With DFT-r2SCAN, we obtain for MgPd9Te2 [P4/mmm, no. 123] a nearest neighbours (Pd–Te) of 2.78 Å, a nearest neighbours (Mg–Pd) of 2.80 Å and a nearest neighbours (Pd–Pd) of 2.80 Å.

With DFT-r2SCAN, we obtain for Sr3Ag2 [R-3, no. 148] a nearest neighbours (Ag–Ag) of 2.92 Å and a nearest neighbours (Sr–Ag) of 3.26 Å.

Calculations on La8Ge5Bi [I-4, no. 82] with DFT-r2SCAN yield a nearest neighbours (La–Ge) of 3.06 Å and a nearest neighbours (La–Bi) of 3.25 Å.

With r2SCAN+rVV10, we obtain for C26H24N2O6 [P-1] a nearest neighbours (H–O) of 1.00 Å, a nearest neighbours (C–H) of 1.08 Å, a nearest neighbours (O–N) of 1.31 Å, a nearest neighbours (C–N) of 1.34 Å, a nearest neighbours (C–O) of 1.35 Å and a nearest neighbours (C–C) of 1.37 Å.

Calculations on CsUSe3 [Pm-3m] with r2SCAN+rVV10 yield a nearest neighbours (U–Se) of 2.73 Å and a nearest neighbours (Cs–Se) of 3.86 Å.

With DFT-r2SCAN, we obtain for ZrMn3Zn9 [C2/m] a nearest neighbours (Zn–Zn) of 2.52 Å, a nearest neighbours (Mn–Zn) of 2.54 Å and a nearest neighbours (Zr–Zn) of 2.99 Å.

With r2SCAN+rVV10, we obtain for C16H13NO5S2Se [P21] a nearest neighbours (C–S) of 1.71 Å and a nearest neighbours (C–Se) of 1.85 Å.

Calculations on Na3NdPm2S6 [C2/m, no. 12] with DFT-r2SCAN yield a nearest neighbours (Pm–S) of 2.83 Å, a nearest neighbours (Nd–S) of 2.85 Å and a nearest neighbours (Na–S) of 2.94 Å.

With r2SCAN+rVV10, we obtain for K2PbNpCl8 [P2/m, no. 10] a nearest neighbours (Np–Cl) of 2.69 Å, a nearest neighbours (Pb–Cl) of 2.94 Å and a nearest neighbours (K–Cl) of 3.06 Å.

Calculations on NaTlCo2Cl8 [P-1] with r2SCAN+U+rVV10 yield a nearest neighbours (Co–Cl) of 2.17 Å, a nearest neighbours (Na–Cl) of 2.77 Å and a nearest neighbours (Tl–Cl) of 3.39 Å.

With DFT-r2SCAN, we obtain for HgZnP2O7 [C2, no. 5] a nearest neighbours (P–O) of 1.51 Å, a nearest neighbours (Zn–O) of 2.06 Å and a nearest neighbours (Hg–O) of 2.23 Å.

With DFT-r2SCAN, we obtain for RaCoCm2S5 [I4/mcm, no. 140] a nearest neighbours (Co–S) of 2.26 Å, a nearest neighbours (Cm–S) of 2.78 Å and a nearest neighbours (Ra–S) of 3.40 Å.

With DFT-r2SCAN, we obtain for Ti5NbRh6 [Immm, no. 71] a nearest neighbours (Ti–Rh) of 2.56 Å and a nearest neighbours (Ti–Nb) of 2.73 Å.

With DFT-r2SCAN, we obtain for Zr3C2N [C2/c, no. 15] a nearest neighbours (Zr–C) of 2.33 Å and a nearest neighbours (Zr–N) of 2.33 Å.

With DFT-r2SCAN, we obtain for Y6Ga2S3 [C2/m, no. 12] a nearest neighbours (Y–S) of 2.79 Å and a nearest neighbours (Y–Ga) of 2.86 Å.

Calculations on C13H10CuN2O6 [P-1] with r2SCAN+rVV10 yield a nearest neighbours (H–O) of 0.98 Å, a nearest neighbours (H–C) of 1.08 Å, a nearest neighbours (C–O) of 1.23 Å, a nearest neighbours (N–C) of 1.33 Å and a nearest neighbours (Cu–O) of 1.94 Å.